DFT results

Q: What does r²SCAN give for Pb2SrBa2O7 (Cm)?
A: The crystal density is 7.45 g cm⁻³, the energy relative to competing phases is 17 meV atom⁻¹ and the energy of cohesion is 4.71 eV/atom.

Q: What does HSE give for GaCuGe2N4 (Pc)?
A: The calculated direct gap E_g^dir is 1.99 eV.

Q: What does r²SCAN give for CuLiO2 (Fd-3m)?
A: The calculated energy gap is 0.80 eV.

Task: estimate the r²SCAN+rVV10 result for MgO2H2 (Fdd2).
Answer: net magnetization 0.00 μ_B/atom

Q: What does GGA-PBE give for TaIrB2 (Pnma)?
A: The B_0 is 293 GPa.

Task: estimate the r²SCAN result for PtMnTi (P4/nmm).
Answer: heat of formation -0.67 eV/atom

Task: estimate the r²SCAN+rVV10 result for K2Ba2V3F12 (P3) (remark: the magnetic order is undecided).
Answer: maximum on-site magnetic moment 2.20 μB, μ_0M_s 0.13 T and E(lowest non-FM order) − E(FM) -122 meV per magnetic atom

Q: What does optB86b-vdW give for KTe2Cl (Cmcm)?
A: The crystal density is 4.30 g cm⁻³, the energy relative to competing phases is 118 meV atom⁻¹ and the N(E_F) is 0.27 per eV per atom.

Task: estimate the r²SCAN result for In4EuLa (P63/mmc).
Answer: heat of formation -0.62 eV/atom

Task: estimate the r²SCAN result for Co (P63/mmc).
Answer: heat of formation 0.02 eV/atom
Measurements on Co (β, fcc, Fm-3m) find a formation enthalpy of 0.11 kcal/mol, or 0.00477 eV/atom (298 K, relative to hexagonal α-Co).

Task: estimate the r²SCAN result for Cs2MnCrS4 (C2).
Answer: volume 31.6 Å³ per atom

Task: estimate the r²SCAN linear response, Monte Carlo result for Mn3Se4 (C2/m) (transition: Curie).
Answer: linear-response Curie temperature T_C 538 K

Q: What does r²SCAN give for CaOs2O6 (P-31m)?
A: The volume is 13.0 Å³ per atom.

Q: What does r²SCAN give for NbAl7 (P4/mmm)?
A: The calculated energy gap is 0.00 eV.

Q: What does GGA-PBEsol give for AlVFe2 (P4/mmm)?
A: The crystal density is 7.01 g cm⁻³ and the N(E_F) is 0.14 per eV per atom.

Task: estimate the GGA-PBE result for RuPS (P21/c).
Answer: volume 15.2 Å³ per atom

Task: estimate the HSE result for AlSeI (Pmn21).
Answer: calculated direct gap E_g^dir 2.64 eV

Task: estimate the HSE result for Cs2CdI4 (C2221).
Answer: calculated energy gap 4.08 eV

Task: estimate the r²SCAN result for VFeK2S4 (P4222).
Answer: crystal density 2.67 g cm⁻³ and energy of cohesion 4.07 eV/atom

Q: What does r²SCAN give for CrO (R-3m)?
A: The heat of formation is -1.92 eV/atom.

Task: estimate the r²SCAN+rVV10 result for CoBaON (P31).
Answer: net magnetization 0.00 μ_B/atom

Task: estimate the r²SCAN+U result for CdMn4O5 (R-3m).
Answer: heat of formation -1.83 eV/atom

Q: What does r²SCAN give for LiEuCdGe (F-43m)?
A: The B_0 is 39 GPa.

Q: What does r²SCAN+rVV10 give for Mg2LiPCl2 (P-3m1)?
A: The volume is 21.6 Å³ per atom.

Q: What does r²SCAN+U+rVV10 give for VCuTl2Cl6 (P-3m1)?
A: The volume is 23.6 Å³ per atom.

Task: estimate the HSE result for La2NCl3 (Ibam).
Answer: calculated energy gap 4.61 eV

Q: What does r²SCAN+rVV10 give for Li2MnN2H2 (P-421m)?
A: The calculated energy gap is 1.31 eV.

Task: estimate the r²SCAN+rVV10 result for NaRbCsSb (F-43m).
Answer: modulus of elasticity in shear 5 GPa and modulus of elasticity in tension 15 GPa

Q: What does r²SCAN give for CoMn4Ge4 (Pmm2)?
A: The maximum on-site magnetic moment is 3.56 μB, the μ_0M_s is 1.14 T, the absolute DOS spin polarization at E_F is 31 % and the E(lowest non-FM order) − E(FM) is 18.1 meV per magnetic atom.

Task: estimate the r²SCAN result for OsCoFeGe (F-43m).
Answer: heat of formation -0.03 eV/atom

Task: estimate the r²SCAN+rVV10 result for MgRbCl3 (P63/mmc).
Answer: volume 25.2 Å³ per atom

Q: What does r²SCAN+rVV10 give for LaTlTe2 (Fm-3m)?
A: The heat of formation is -1.19 eV/atom.